formula, space group, system, method, remark, substitution energy E_sub [eV]
ordered Hf0.5Zr0.5N, P4/mmm, "W_Zr defect, (001)-oriented, in-plane biaxial strain of -0.8%, 1 of 8 sites doped", MS2, doubtful: it includes the strain energy of another functional's geometry, 3.92
Al2N4ScY, R-3m, "S_N defect (next to 3 Al and 3 Y), 1 of 16 replaced", MACE-MPA-0+D3(BJ) (machine-learned potential), -, 1.62
CoNiSi4, R-3m, "Zn_Si defect (10-fold site), 1 of 16 replaced", LDA, doubtful: it includes the strain energy of another functional's geometry, 1.05
Ga4Sb3Bi, P-4m2, "Si substituting for Ga (next to 2 Bi and 2 Sb), 1 in 16", PBE+D3(BJ), doubtful: it includes the strain energy of another functional's geometry, 0.80
wurtzite BeTe, P6_3mc, "As_Te defect, 1 of 18 replaced", PBEsol, -, 1.14
Pt5S2Se8, P1, "V substituting for Pt (site 1 of 5), 1 in 10", PET-OMat-S (machine-learned potential), doubtful: it includes the strain energy of another functional's geometry, -0.31
GeMg2O6Ti, R3, "N_O defect (site 2 of 2), 1 of 24 replaced", PW91, doubtful: it includes the strain energy of another functional's geometry, 4.86
CuPSr, P6_3/mmc, "S_P defect, 1 of 8 replaced", revPBE, doubtful: it includes the strain energy of another functional's geometry, -0.24
Cu2TlTe2, I4/mmm, "Cd substituting for Cu, 1 in 10", PBEsol, -, 0.01
β-AlLi, -, "Ag_Li defect, 1 of 16 replaced", PBE, -, 0.34
WNbO4, P-6m2, "Sb substituting for Nb, 1 in 4", LDA, doubtful: it includes the strain energy of another functional's geometry, 6.57
ordered Ga0.6Al0.4As, Cm, "Bi_As defect (site 4 of 5), 1 of 15 replaced", PET-OMat-S (machine-learned potential), -, 1.23
ordered PbZr0.5Ti0.5O3, P4mm, "Bi_Zr defect, 1 of 4 replaced", PET-OMat-S (machine-learned potential), doubtful: it relaxed to a cell whose proportions differ from the given one's by over 8%, 7.78
ordered Cd0.25Zn0.75O, P3m1, "N_O defect (site 2 of 4), 1 of 16 replaced", PBEsol, -, 4.36
FeNi3, I4/mmm, "Ga_Fe defect, 1 of 8 replaced", SevenNet-0 (machine-learned potential), -, -0.68
ordered HfSnSe1.5S2.5, P1, "P_S defect (site 1 of 5), 1 of 10 replaced", PBE, doubtful: it includes the strain energy of another functional's geometry, 2.48
In2Ga2Se3Te, P3m1, "Pb substituting for In (site 1 of 2), 1 in 8", PBE+D3(BJ), -, 1.18
ordered Ga0.5Al0.5As, P-4m2, "Sn_Al defect, (001)-oriented, in-plane biaxial strain of +2%, 1 of 8 sites doped", PBE+D3, doubtful: it includes the strain energy of another functional's geometry, 1.49
MgS3Te3Zn5, Pm, "Cu_Zn defect (site 2 of 5), 1 of 10 replaced", r²SCAN, -, 1.09
Cl2O2TiZn, -, "Br_Cl defect (next to 2 Ti) in a sheet, 1 of 8 replaced", PBEsol, doubtful: it includes the strain energy of another functional's geometry, 0.32
Ge2Si2TaW, Amm2, "Al_Ge defect (next to 5 Si, 2 Ta and 3 W), 1 of 12 replaced", PBEsol, -, -0.03
1T-TiTe2, P-3m1, "I substituting for Te, 1 in 18", LDA, doubtful: it includes the strain energy of another functional's geometry, -0.75
Ga2Al2As3Sb, C2, "P substituting for As (site 1 of 2), 1 in 12", PET-OMat-S+D3(BJ) (machine-learned potential), -, -0.25
AgAl2Cu, P4mm, "Au_Ag defect, 1 of 8 replaced", PBEsol, -, -0.48
Ge6Si, P-1, "Sb_Ge defect (site 1 of 6), 1 of 24 replaced", PET-MAD-S 1.6 (machine-learned potential), -, 0.72
rock-salt ZrN, Fm-3m, "C substituting for N, 1 in 16", LDA, doubtful: it includes the strain energy of another functional's geometry, 2.33
2H-AgAlO2, -, "F_O defect, 1 of 16 replaced", SevenNet-l3i5 (machine-learned potential), -, -0.46
Li3CaMnN3, R-3, "Cu substituting for Ca, 1 in 4", PET-OMat-S+D3(BJ) (machine-learned potential), -, 3.56
HfTiSi4, F222, "Nb substituting for Ti, 1 in 6", RPBE, doubtful: it includes the strain energy of another functional's geometry, -0.15
InCu3O2, R-3m, "Zn substituting for Cu, 1 in 12", PBEsol, -, 0.00
wurtzite MgO, P6_3mc, "Ga_Mg defect, 1 of 18 replaced", PBE, -, 3.11
KNa2BN2, I4/mmm, "Zn substituting for Na, 1 in 10", r²SCAN, -, 2.07